Computed values

MgZnO2 (space group Cm) by DFT (PBEsol) => volume 11.8 Å³/atom